DFT results

We ran optB86b-vdW on r2SCAN geometries on gallium substituting for ruthenium in Ru<sub>2</sub>Al<sub>3</sub> (space group I4/mmm, no. 139) (remark: not checked against measurements) and found that its solution energy (against bulk Ga and bulk Ru) is 1.75 eV.